DFT results

crystal & space group & method & result \\
\hline
orthorhombic Ba₂YGeSe₅ & Cmc2₁ & r²SCAN+rVV10 & Drude plasma energy ħΩ_p 2.17 eV; √⟨v_F²⟩ 11.0 ×10⁵ m/s; ρ·λ 115 ×10⁻¹⁶ Ω m²; minimum plasma frequency 0.10 eV; largest principal plasma frequency 3.75 eV; resistivity–mean free path product along the best axis 38.4 ×10⁻¹⁶ Ω m² \\
orthorhombic YbFe₆Ga₆ & Immm & r2SCAN & C44 47.3 GPa; C55 89.6 GPa; C66 51.8 GPa \\